DFT results

NbPd9Sn2 in P4/mmm was studied in r²SCAN, where its CIELAB lightness equals 84, its a* coordinate in CIELAB color space equals -3, its CIELAB b* equals 6 and its C* equals 6.
BaDy2CoO5 in Immm was studied in r²SCAN+U, where its electron band mass equals 0.77 mₑ.
Within r²SCAN + spin-orbit coupling, Li2PbSnCl8 in P-1 is found to have a magnitude of the valence-band spin splitting of 0.00 meV, a valence-band spin-splitting coefficient α of 0.00 eV Å, a spin-orbit-induced spin splitting in the conduction band of 0.00 meV and a spin-splitting coefficient α_CB of 0.00 eV Å.
Within r²SCAN, VPd8In2 in C2/m is found to have a d_NN(V–Pd) of 2.68 Å, a d_NN(Pd–In) of 2.69 Å and a distance between nearest palladium atoms of 2.71 Å.
NbCoPt2 in P4/mmm was studied in r²SCAN, where its per-atom electron population of the occupied Nb(4d) states equals 4.2, its Nb 4d-band center vs. E_F (occupied states) equals -3.67 eV, its per-atom electron population of the occupied Co(3d) states equals 7.8, its Co 3d-band center vs. E_F (occupied states) equals -2.39 eV, its per-atom electron population of the occupied Pt(5d) states equals 8.8 and its Pt 5d-band center vs. E_F (occupied states) equals -4.51 eV.
Within r²SCAN, Rb4NpF10 in I4/m is found to have a d_NN(Np–F) of 2.12 Å and a d_NN(Rb–F) of 2.63 Å.
Within r²SCAN, ScHfGa6 in P4/mmm is found to have a DOS at E_F with SOC of 0.26 per eV per atom.
Within r²SCAN, BaCuP in P213 is found to have an energy above hull (E_hull) of 20 meV atom⁻¹, an E_coh of 3.97 eV per atom and a crystallographic density D_x of 5.57 g/cm³.
Within r²SCAN, GdMoO5 in P21/c is found to have a C46 of 5.6 GPa.
Hf2SbTe2 in R-3m was studied in r²SCAN+rVV10, where its per-atom electron population of the occupied Hf(5d) states equals 3.0, its per-atom electron population of the occupied Sb(5s) states equals 1.5, its Sb 5s-band center vs. E_F (occupied states) equals -10.66 eV, its per-atom electron population of the occupied Sb(5p) states equals 3.8, its Sb 5p-band center vs. E_F (occupied states) equals -3.96 eV and its per-atom electron population of the occupied Te(5s) states equals 1.8.
Within r²SCAN, MgZrRuPt in F-43m is found to have a N(E_F) of 0.13 per eV per atom.
Within r²SCAN, TiPdCd in P4/nmm is found to have an interband imaginary permittivity ε″ at 3 eV of 13 and an interband imaginary permittivity ε″ at 5 eV of 7.1.
CuPdAsS2 in Cmc21 was studied in r²SCAN, where its per-atom electron population of the occupied Cu(3d) states equals 9.6, its Cu 3d-band center vs. E_F (occupied states) equals -2.42 eV, its per-atom electron population of the occupied Pd(4d) states equals 8.9, its Pd 4d-band center vs. E_F (occupied states) equals -4.24 eV, its per-atom electron population of the occupied As(4s) states equals 1.7 and its As 4s-band center vs. E_F (occupied states) equals -11.48 eV.
Within r²SCAN, Pt7GaGe2Bi2 in I4/mmm is found to have a Pt 5d PDOS at E_F (states/eV/Pt atom) of 0.40, a Ga 4s PDOS at E_F (states/eV/Ga atom) of 0.22, a Ga 4p PDOS at E_F (states/eV/Ga atom) of 0.20, a Ge 4s PDOS at E_F (states/eV/Ge atom) of 0.056, a Ge 4p PDOS at E_F (states/eV/Ge atom) of 0.50 and a Bi 6s PDOS at E_F (states/eV/Bi atom) of 0.051.
Within r²SCAN, V4NiRu5 in P4/mmm is found to have a d_NN(V–Ru) of 2.48 Å and a d_NN(Ni–Ru) of 2.55 Å.
Within r²SCAN, CdZn(SCN)4 in I-4 is found to have a G of 4.4 GPa, a Young's modulus of 11.4 GPa, a Poisson's ratio (μ) of 0.28, a crystallographic density D_x of 2.42 g/cm³, a K of 5.7 GPa and a universal anisotropy index A^U of 4.1.